Computed values

HSE06 hybrid DFT gives Cs2PtSe2 in Immm a computed minimum vertical gap between the valence and conduction bands of 2.52 eV and a computed band gap with SOC of 2.03 eV. HSE06 hybrid DFT gives Al$_2$InP$_3$ in Cmc2$_1$ a computed minimum vertical gap between the valence and conduction bands of 2.76 eV.